Calculated properties

At the DFT (LDA) level, Pd5Sn (space group Cmmm) shows a DOS near E_F (about ±0.2 eV) of 0.698 states/eV per atom.

According to WC, Ir2In3 (space group P-3m1) has a DOS near E_F (about ±0.2 eV) of 0.611 states/eV per atom.

At the DFT-r2SCAN level, the (10-11) surface of D019 Fe3Ge (space group P63/mmc) (9.0 Å film) shows a DOS near E_F (about ±0.2 eV) of 0.596 states/eV per atom, a spin polarization near E_F of -34.13 % and a highest spin moment of any atom of 2.956 μB.

At the SOGGA level, an InAuNiSn(010) slab (space group C2/m) (8.3 Å thick layer) shows a DOS near E_F (about ±0.2 eV) of 0.585 states/eV per atom.

According to DFT-PBEsol, Sr3Au4Al2 (space group C2/m) has a DOS near E_F (about ±0.2 eV) of 0.587 states/eV per atom, a G_Hill of 18.31 GPa, an aggregate Young's modulus Y (VRH) of 49.58 GPa, a Poisson's ratio from the Hill-averaged bulk and shear moduli of 0.354, a longitudinal sound velocity v_l (polycrystalline) of 3.092 km/s and a shear sound speed (polycrystalline) of 1.471 km/s.

According to r2SCAN+SOC, Ta2CN (space group P-6m2) has a DOS near E_F (about ±0.2 eV) of 0.514 states/eV per atom.

According to N12-SX, a (100) slab of Zr2AlSi2 (~8 Å thick, indexed on the ordered crystal's axes) has a DOS near E_F (about ±0.2 eV) of 0.347 states/eV per atom.

According to DFT-r2SCAN, a Sc3Se(001) slab (space group Cmcm) (4.2 Å thick layer) has a DOS near E_F (about ±0.2 eV) of 1.444 states/eV per atom.

At the vdW-DF-cx level, a Co2Pt2NiAl(010) slab (space group C2/m) (3.7 Å thick layer) shows a DOS near E_F (about ±0.2 eV) of 1.332 states/eV per atom, a spin polarization near E_F of -70.84 % and a highest spin moment of any atom of 1.815 μB.

At the DFT-PBEsol level, a W5As4(110) slab (space group I4/m) (6.8 Å thick layer) shows a DOS near E_F (about ±0.2 eV) of 0.781 states/eV per atom.

According to DFT-r2SCAN, U2Ni2Sn (space group P4/mbm) has a DOS near E_F (about ±0.2 eV) of 1.095 states/eV per atom, a spin polarization near E_F of 54.09 % and a highest spin moment of any atom of 0.935 μB.

At the DFT-PBEsol level, a TiMo2Al(110) slab (space group F-43m) (4.4 Å thick layer) shows a DOS near E_F (about ±0.2 eV) of 1.053 states/eV per atom.

At the DFT-PBEsol level, a (100) slab of AuCu2In4 (thickness t ≈ 11 Å (ordered-cell indices), Sn substitution at the outermost In sites) shows a DOS near E_F (about ±0.2 eV) of 0.419 states/eV per atom.

According to HISS, Ni3Cu (space group C2/m) has a DOS near E_F (about ±0.2 eV) of 0.227 states/eV per atom, a spin polarization near E_F of -9.05 % and a highest spin moment of any atom of 0.928 μB.

According to HSEsol, a CaNiPN(100) slab (space group P4/nmm) (7.2 Å thick layer) has a DOS near E_F (about ±0.2 eV) of 0.307 states/eV per atom.

According to DFT-PBEsol, a (110) slab of ZrAuGa (approximately 13 Å thick, with Al on the outermost Ga sites) has a DOS near E_F (about ±0.2 eV) of 0.383 states/eV per atom.